Calculated properties

r2SCAN+U shifted to the HSE06 gap run on CoTa3(PO4)6 (P1) finished: absorption threshold for vertical transitions at α = 1 μm⁻¹ = 3.36 eV, calculated absorption onset energy minus bandgap = 0.02 eV, absorption threshold for vertical transitions at α = 10 μm⁻¹ = 3.93 eV, optical absorption coefficient for vertical transitions at a wavelength of 589 nm = 0.00 per μm, ideal solar cell efficiency for a 0.5 μm thick absorber with direct absorption only = 1.8 %